We ran optB88-vdW//rev-vdW-DF2 on the reaction Al(N(CH3)2)2* + RuCl2(CO)3* → Al(N(CH3)2)2Cl* + RuCl(CO)3* on Al/Ru-terminated RuAl(110) (remark: the same calculation in rev-vdW-DF2 missed its lab check; the barrier may be too low, as DFT didn't follow the whole path) and found that its transition-state energy relative to the separately adsorbed reactants is 0.39 eV.

When the recoil ejection of Cl from the surface of initially bare cubic TaN(100), then modified (N replaced by 3 Cl: 2.6 per nm²) (kick along the outward normal to the Cl atom, which has 1 Cl-Ta bond to the surface and is outermost, 0.77 nm² cell at 0 K) is calculated with r2SCAN molecular dynamics (remark: not checked against measurements; r2SCAN probably overstates the slab's magnetism), the critical recoil energy is 4.35 eV and the recoil threshold energy normalised by the frozen-atom removal energy is 0.99.

We ran PBEsol on interfacial Fe in the Cu(111)/Ti-TiN(111) coincidence interface (Ti-terminated TiN) (one solute atom per 0.66 nm², matched at 4:3 surface cells, rotated by 30°, TiN strained by -2.4% and -2.4%) (remark: the same calculation in r2SCAN missed its lab check; an idealized interface, with no sites tried inside the TiN; the conductor would break within itself first) and found that its Rice-Wang embrittlement energy per solute atom, signed negative for embrittlers and positive for cohesion enhancers, solute ending up on the Cu fracture surface is 0.42 eV.

We ran rev-vdW-DF2//r2SCAN+rVV10 on the reaction S(g) → S(surface) on clean ZrN(100) surface after uptake of 14.3 S atoms/nm² (0.84 nm² cell) (remark: not checked against measurements; a rebuilt layer, which a real surface needn't reach; its electronic state is in doubt; the slab may be too thin) and found that its mean energy change of the reaction on going from zero to this coverage is -3.96 eV.

We ran r2SCAN on Pt on Ge's site in rutile GeO2 in P42/mnm (net spin 1 μB at charge +1 and 0 μB at charge 0) (remark: such barriers missed their lab check, and real ones can be far lower) and found that its classical electron trapping barrier from configuration-coordinate potential energy curves, defect charge +1 before capture is 1.24 eV.

We ran r2SCAN on a free-standing (11-20) nanofilm (thickness 0.43 nm) of Al3Ir in P63/mmc, hexagonal (2 atomic layers, 300 K, current along [1-100]) (remark: not checked against measurements) and found that its ballistic conductance divided by width (G_b/W) is 2.79 G₀/nm, its ballistic conductance per unit area is 0.506 ×10¹⁵ S/m², its bulk-normalized ballistic conductance per area is 2.16 and its relative conductivity σ/σ_bulk (constant-τ approximation, same τ for both) is 1.52.

When P on Si's site next to a vacancy of Si in 4H-SiC in P63mc (on the hexagonal site of Si and the quasi-cubic site of Si, net spin 3 μB at charge 0 and 2 μB at charge -1, in a metastable form at charge 0) is calculated with r2SCAN + one-dimensional multiphonon theory with HSE06 coupling (remark: other routes probably dominate; such values missed their lab check badly, and real capture can be far faster), the hole capture cross-section σ_p at 300 K via direct multiphonon emission, defect charge q = -1 before capture is 3.2e-19 cm².

We ran r2SCAN+rVV10 on the reaction SiCl4 → SiCl3* + Cl* (dissociative adsorption) on clean amorphous InGaZnO4 surface (1.16 nm² cell) (remark: this method missed its lab check on barriers; one patch of a glass that a learned potential made) and found that its E_act (adsorbed reactants → TS) is 0.23 eV, its barrier height measured from the separated reactants is -0.83 eV, its reverse barrier height is 2.17 eV and its overall energy barrier (largest rise from any state to a subsequent one) is 0.23 eV.

We ran DD-PBE0 on HSE06 geometries on Ag on the Hf site (Ag(Hf)) in monoclinic HfO2 in P21/c, monoclinic (charge +2, spin 1/2, about C1 symmetry, nucleus: Hf with 7 O at 2.02 to 2.24 Å, 2.15 Å from the atom with the most spin) (remark: the isotropic part lacks core polarization) and found that its ¹⁷⁷Hf isotropic hyperfine parameter a_iso is -18.2 MHz and its ¹⁷⁷Hf dipolar HFC A_dip (A∥ = A_iso + 2A_dip) is 0.57 MHz.

When an O atom (neighbours Ga at 1.84 Å (which has 4 O), Ga at 1.86 Å (4 O), In at 2.27 Å (5 O)) in non-crystalline In–Ga–Zn oxide with [In]:[Ga]:[Zn] = 2:2:1 (defect-free, quenched sample 6, 1 eV broadening, energy scale calibrated to ZnO's measured peak) is calculated with LAK with a full core hole on r2SCAN geometries (remark: such values missed their lab check; a learned potential made the glass), the onset energy of the oxygen K-edge NEXAFS spectrum at the 0.25 Mb level is 532.19 eV, the centroid energy of the O K-edge absorption spectrum between 528 and 548 eV is 538.69 eV, the photon energy of the 1st of 4 absorption maxima at the oxygen K edge is 533.7 eV, the photon energy of O K-edge absorption peak 2 of 4 is 536.1 eV, the energy of the 3rd of 4 absorption maxima at the oxygen K edge is 541.4 eV and the O K-edge XANES peak energy (peak 4 of 4) is 547.0 eV.

We ran PBEsol on HSE06 geometries on the Mg-N pair (Mg(Ti)–N(O)) in anatase TiO2 (charge 0, spin 1/2, about Cs symmetry, nucleus: N with 1 O at 1.36 Å and 2 Ti at 1.95 to 2.02 Å, part of the defect and with the most spin) (remark: the sign means little, as η is near 1) and found that its ¹⁴N NQCC is -4.65 MHz.

We ran PBE0-D3(BJ)//ωB97X-D3(BJ) on the precursor complex for gas-phase protolysis, Sn(N(CH3)2)4 + N2H4 → Sn(N(CH3)2)3(NH2NH) + HN(CH3)2 (singlet) (remark: not checked against measurements) and found that its enthalpy change from the free reactants at 298 K is -27.0 kJ/mol.